W2BSi (space group P-6m2) by DFT (PBEsol) => density 13.13 g/cm³, mean distance to the nearest neighbour 2.330 Å, lattice constant a 2.959 Å, lattice constant c 6.780 Å, mean distance from the B site to its 6 nearest neighbours 2.249 Å
In5GaPBi5 (space group Pmm2) by PBE+D3(BJ) => volume 27.7 Å³/atom